Calculated properties

## model 2 of the a-SiO2/a-InGaZnO4 interface with a nearby oxygen vacancy, 0.5 Å from interface 1 in a-InGaZnO4, coordinated by 1 In, 1 Si and 1 Zn
HSE06 results
remark: one site in one model; a metastable level; the glass itself may hold the carrier; includes a wider rearrangement of the stack; not converged with the cell's size; this method missed its lab check
trap energy ET − EV for the +1/0 transition, with respect to the a-InGaZnO4 valence band: 2.51 eV
(+1/0) charge transition level below the CBM of amorphous InGaZnO4: 0.11 eV
trap energy ET − EV for the +1/0 transition, with respect to the a-SiO2 valence band: 3.98 eV
(+1/0) charge transition level below the CBM of amorphous SiO2: 3.49 eV